First-principles data

crystal & space group & case & method & remark & result \\
\hline
Ba2AuIn3 & Cm & at 4 GPa & r²SCAN & - & average DOS within approximately ±0.2 eV of the Fermi level 0.695 states/eV per atom \\
Ag2Sb & Fm-3m & - & GGA-PBEsol & - & average DOS within approximately ±0.2 eV of the Fermi level 0.373 states/eV per atom; average Fermi velocity 9.290 10⁵ m/s \\
TaPdCu & P-6m2, hexagonal & - & r²SCAN & - & average DOS within approximately ±0.2 eV of the Fermi level 0.684 states/eV per atom; average Fermi velocity 4.834 10⁵ m/s; Drude plasma energy ħω_p averaged over directions 5.950 eV; basal-plane Drude plasma energy ħω_p 5.523 eV; ωp ∥ c 6.724 eV; ρ0λ averaged over transport directions 8.134 10⁻¹⁶ Ω m² \\
L12 TaRh3 & - & +2.25% shear deformation between [110] and [001] & GGA-PBEsol & - & average DOS within approximately ±0.2 eV of the Fermi level 0.518 states/eV per atom; average Fermi velocity 5.374 10⁵ m/s; strain energy per atom 4.755 meV/atom; shear stress 4.758 GPa \\
Ta2GaC MAX phase & P63/mmc, hexagonal & uniaxial strain ε = +2.4% along [1-100] & HSEsol & - & average DOS within approximately ±0.2 eV of the Fermi level 0.320 states/eV per atom; strain energy per atom 7.438 meV/atom; uniaxial stress σ (positive in tension) 6.338 GPa \\
NbTi3Sb2P2 & P3m1, trigonal & - & r²SCAN & - & average DOS within approximately ±0.2 eV of the Fermi level 0.407 states/eV per atom \\
LaRh2B2O & I4/mmm, tetragonal & - & rev-vdW-DF2 & - & average DOS within approximately ±0.2 eV of the Fermi level 0.347 states/eV per atom \\
MgIrRhAl & F-43m, cubic & - & r²SCAN & - & average DOS within approximately ±0.2 eV of the Fermi level 0.242 states/eV per atom; average Fermi velocity 10.13 10⁵ m/s; Drude plasma energy ħω_p averaged over directions 6.803 eV; ρ0λ averaged over transport directions 10.67 10⁻¹⁶ Ω m² \\
Sr2BiBr2 & I4/mmm, tetragonal & - & r²SCAN & doubtful & average DOS within approximately ±0.2 eV of the Fermi level 0.483 states/eV per atom \\
YZn5 & P6/mmm & - & TM & - & average DOS within approximately ±0.2 eV of the Fermi level 0.310 states/eV per atom \\
Zr2Ni2Sn & Cmmm & +0.75% biaxial strain in the (010) plane & GGA-PBEsol & - & average DOS within approximately ±0.2 eV of the Fermi level 0.648 states/eV per atom; strain energy per atom 1.430 meV/atom; half-trace of the in-plane stress tensor (compression negative) 1.722 GPa \\
PdIrGeSi & Cmmm, orthorhombic & - & GGA-PBEsol & - & average DOS within approximately ±0.2 eV of the Fermi level 0.374 states/eV per atom \\